First-principles data

| compound | symmetry | case | functional | theoretical E_gap [eV] | lab value |
|---|---|---|---|---|---|
| TiSi | Cmmm, No. 65 | (010) slab, 8.3 Å slab | PBE+rVV10L | 0.0 | bulk TiSi (Pnma): band gap = 0 eV (metallic, no gap) |
| CoCu | R-3m, No. 166 | (11-20) slab, 8.6 Å slab | LDA | 0.0 | - |